Hf2Ru3Sb2 (R3m, no. 160)
functional: HSE06
computed energy gap: 1.08 eV

TiO2 (Pbcn, no. 60)
functional: r²SCANh
static k value: 195.9
observed: TiO2 (rutile, P42/mnm): static permittivity = 173 (single crystal, along the principal crystal axis)

Sc2SnTe3Se (R3m)
functional: r²SCAN
ρ_calc: 5.25 g/cc
decomposition energy (negative if stable): 94 meV atom⁻¹
cohesive energy: 4.09 eV atom⁻¹

SrGaSn (P-6m2, no. 187)
functional: LDA
ρ_calc: 5.74 g/cc
decomposition energy (negative if stable): 18 meV atom⁻¹
DOS at EF: 0.29 per eV per atom